Computed values

* BGaN$_2$ (P$\bar{4}$m2), +2% strain along [110], no Poisson relaxation: DFT (PBEsol) calculated electronic band gap 2.94 eV